Calculated properties

According to HSE06, F on O's site next to a vacancy of O in HfO2 [Pca21] (charge 0, spin 1/2, on the O site with 3 Hf at a mean 2.10 Å and the O site with 4 Hf at a mean 2.18 Å, about C1 symmetry, nucleus: Hf with 7 O at 2.03 to 2.26 Å, 5.9 Å from the atom with the most spin) (remark: hardly checked against measurements for such a metal; the electron may be partly the host's own; the orbital term is left out, and may be large; the isotropic part lacks core polarization) has an isotropic hyperfine coupling constant of ¹⁷⁷Hf of 9.14 MHz and a ¹⁷⁷Hf dipolar HFC A_dip (A∥ = A_iso + 2A_dip) of 0.41 MHz.

According to DD-PBE0 on HSE06 geometries, La on Hf's site next to interstitial H in HfSiO4 [I41/amd] (charge +2, spin 1, about C1 symmetry, nucleus: Hf with 8 O at 2.03 to 2.30 Å, 2.09 Å from the atom with the most spin) (remark: the defect's images may have set the spin's place; the isotropic part lacks core polarization) has an isotropic hyperfine coupling constant of ¹⁷⁷Hf of -9.20 MHz and a ¹⁷⁷Hf dipolar HFC A_dip (A∥ = A_iso + 2A_dip) of -0.32 MHz.

At the r2SCAN on HSE06 geometries level, lanthanum replacing zirconium complexed with aluminum replacing hafnium in ZrHfO₄ [Pc] (polar orthorhombic phase, Hf and Zr in alternate (001) planes, charge -1, spin 1/2, about C1 symmetry, nucleus: Hf with 7 O at 2.02 to 2.35 Å, 3.65 Å from the atom with the most spin) (remark: this charge is never the stable one; the isotropic part lacks core polarization) shows an isotropic hyperfine coupling constant of ¹⁷⁷Hf of -7.30 MHz and a ¹⁷⁷Hf dipolar HFC A_dip (A∥ = A_iso + 2A_dip) of 1.07 MHz.